First-principles data

## rhombohedral Ti3MoC4 (space group R-3m, no. 166)
PBEsol results
volume: 9.9 Å³ per atom